Simulation summary

monoclinic HgBe₅Te₆ (space group Cm, monoclinic) by r2SCAN meta-GGA → mass per unit volume 5.707 g/cm³, average nearest-neighbour interatomic distance 2.476 angstrom, a-axis lattice constant 7.113 angstrom, lattice parameter b 12.33 angstrom, unit-cell parameter c 7.110 angstrom, ∠(a, c) of the conventional cell 109.4 degrees